First-principles data

Zr3RuCu [Cmcm] was studied in DFT-r2SCAN, where its enthalpy of formation equals -0.32 eV atom⁻¹.